Simulation summary

intermetallic Na<sub>15</sub>Sn<sub>4</sub> in #220
functional: r2SCAN
remark: metallic, and in good metals electrons carry most of the heat
bulk over shear modulus: 1.83
longitudinal sound speed: 3.39 km/s
transverse sound speed: 1.90 km/s
mean sound speed: 2.12 km/s
Debye temperature: 205 K
minimum lattice thermal conductivity: 0.42 W/(m K)

intermetallic Rh<sub>2</sub>MoGa in #123
functional: r2SCAN
remark: metallic, and in good metals electrons carry most of the heat
bulk over shear modulus: 2.01
longitudinal sound speed: 6.17 km/s
transverse sound speed: 3.38 km/s
mean sound speed: 3.76 km/s
Debye temperature: 465 K
minimum lattice thermal conductivity: 1.2 W/(m K)